Simulation summary

[DFT (PBEsol)] 4H-SiC [P63mc], started as P63mc (remark: doubtful: it includes the strain energy of another functional's geometry): total-energy difference E − E_P3m1 = -0.34 meV/atom